Computed values

ThCoC (P42/mmc, tetragonal); DFT (r2SCAN); E_form -0.31 eV per atom
YBe2C2 (P-3m1); DFT (r2SCAN); E_form -0.16 eV per atom
Li3FeMoO5 (P21, monoclinic); r²SCAN+U; E_form -2.05 eV per atom
Cs5Co2F12 (P4/m); r²SCAN+U; E_form -2.62 eV per atom
Ag3Hg2In3Te8 (P-4); r²SCAN+rVV10; E_form -0.28 eV per atom
YCrFeSi2 (I-4m2, tetragonal); DFT (r2SCAN); E_form -0.54 eV per atom
CaS2O3·6H2O (P-1, triclinic); r²SCAN+rVV10; E_form -1.30 eV per atom
Gd5Rh3 (P63/mcm, hexagonal); DFT (r2SCAN); E_form -0.64 eV per atom